Calculated properties

Compound	Case	Functional	Remark	Segregation energy of beryllium relative to the middle of the film, negative if favourable [eV per Be]
vacuum-separated Hf<sub>0.5</sub>Zr<sub>0.5</sub>O<sub>2</sub> (001) slab containing 6 cation planes and constructed from the non-centrosymmetric orthorhombic structure (space group Pca2_1)	polar axis c, Hf and Zr in alternate planes, 1×2 cell, with 2 × (OH⁻ added on the positive face and H⁺ added on the negative face), doped with 1 Be for Hf and 1 O vacancy per 53 Å² cell, dopants in the outermost cation layer at the polarization's positive face	one-shot HSE06 on r²SCAN+rVV10 orbitals and geometries	the same calculation in r2SCAN+rVV10 missed its lab check; includes a lasting rearrangement of the host; the doped film is only metastable with the dopants in the middle; includes a rearrangement of a face with the dopants in the middle	-0.971